Computed values

compound & space group & system & functional & remark & defect formation energy [eV] \\
\hline
MgPbO$_2$ & P4mm & neutral V$_\text{Pb}$, 32-atom supercell, referenced to the pure elements & r²SCAN+D3(BJ) & doubtful: it includes the strain energy of another functional's geometry & 3.3 \\
NiCu2Zn & P4/mmm & neutral Cu vacancy, 32-atom cell, from the pure elements & SevenNet-0 (machine-learned potential) & - & 0.7 \\
GaAl$_2$P$_2$Sb & P3m1 & neutral V$_\text{Ga}$, 24-atom supercell, referenced to the pure elements & PBE+D3(BJ) & doubtful: it includes the strain energy of another functional's geometry & 3.3 \\
Sr₃AsBr₃ & Pm3̄m & neutral Br antisite on the As site, 28-atom cell, chemical potentials of the pure elements & DFT (PBEsol) & - & 0.7 \\
Ir2PtPdSi4 & Pm & neutral Pt vacancy, 32-atom cell, from the pure elements & PET-MAD-S 1.6 (machine-learned potential) & - & 2.4 \\
GaIn$_3$O$_6$ & R3 & neutral V$_\text{In}$ (site 1 of 3), 40-atom supercell, referenced to the pure elements & revPBE & doubtful: it includes the strain energy of another functional's geometry & 7.9 \\
CsLiH$_4$SO$_5$ & Cm & neutral V$_\text{H}$ (site 2 of 3), 24-atom supercell, referenced to the pure elements & SevenNet-l3i5 (machine-learned potential) & - & 2.2 \\
MgZn$_2$O$_3$ & P2$_1$ & neutral Zn$_\text{Mg}$, 24-atom supercell, referenced to the pure elements & DFT (PBE) & - & 2.4 \\
wolframite-type InTaO$_4$ & - & neutral Ta$_\text{i}$, 24-atom supercell, referenced to the pure elements & DFT (PBE) & - & 3.9 \\
B2 TaW & - & neutral Ta$_\text{W}$, 32-atom supercell, Ta-rich conditions & SevenNet-l3i5 (machine-learned potential) & - & -0.1 \\
WGeSi & I4mm & neutral V$_\text{W}$, 27-atom supercell, referenced to the pure elements & PET-OMat-S (machine-learned potential) & - & 2.4 \\
Co2SiO4 & Fd-3m & neutral Si vacancy, 28-atom cell, from the pure elements & DFT (PBE) & - & 5.4 \\
GeSiO4 & C2221 & neutral O vacancy (site 2 of 2), 24-atom cell, from the pure elements & vdW-DF-cx & - & 3.9 \\
K3P & P63/mmc & neutral K vacancy (9-fold site), 24-atom cell, K-rich & DFT (LDA) & - & 1.2 \\
HfPtSi & F$\bar{4}$3m & neutral V$_\text{Si}$, 24-atom supercell, referenced to the pure elements & PET-OMat-S (machine-learned potential) & - & 3.3 \\
L1₁-ordered PtCu & - & neutral V$_\text{Pt}$, 32-atom supercell, Pt-rich conditions & DFT (PBEsol) & doubtful: it includes the strain energy of another functional's geometry & 2.6 \\
Hf$_3$Si$_3$P$_8$ & C2 & neutral Hf$_\text{Si}$ (6-fold site), 28-atom supercell, referenced to the pure elements & SCAN & doubtful: it includes the strain energy of another functional's geometry & -2.6 \\
K$_2$Hg$_2$BiSb & P$\bar{6}$m2 & neutral Bi$_\text{Sb}$, 24-atom supercell, referenced to the pure elements & MACE-MPA-0 (machine-learned potential) & - & 0.2 \\
Al$_4$Se$_3$S & P3m1 & neutral V$_\text{Al}$ (site 1 of 4), 32-atom supercell, referenced to the pure elements & PBE+D3(BJ) & - & 2.7 \\
GaAl$_3$N$_4$ & P$\bar{4}$3m & neutral Ga$_\text{Al}$, 32-atom supercell, referenced to the pure elements & DFT (PBEsol) & - & 1.8 \\
SnGe7 & I-42m & neutral Sn-on-Ge antisite (site 2 of 3), 32-atom cell, Sn-rich & PET-OMAD-S (machine-learned potential) & - & 0.2 \\
Ga2Al3As3Sb2 & P1 & neutral Al-on-Sb antisite (next to 3 Al and 1 Ga), 30-atom cell, from the pure elements & DFT (PBE) & - & 2.1 \\
BAlSbAs & P1 & neutral Al vacancy (site 3 of 4), 48-atom cell, from the pure elements & PET-OMAD-S (machine-learned potential) & - & 1.8 \\
MoN & P3m1 & neutral N interstitial, 36-atom cell, Mo-rich & DFT (PBEsol) & - & 4.0 \\